Calculated properties

[optB88-vdW] Sr8RhAu2 (C2/m, no. 12), Pt replacing Au (Pt_{Au}), sublattice concentration 1/6: mean density of states in a window of roughly ±0.4 eV centred on EF = 0.633 states/eV per atom
[DFT (PBEsol)] SrSnS2 (Cm), (010) surface, 11.7 Å film: calculated Eg (direct) = 1.078 eV
[optB86b-vdW] B20 RuGe (P213), Os substituting for Ru, 1 in 16: calculated highest occupied to lowest unoccupied eigenvalue gap = 0.108 eV
[DFT-LDA] Th3Pt4 (R-3, no. 148): mean density of states in a window of roughly ±0.4 eV centred on EF = 0.676 states/eV per atom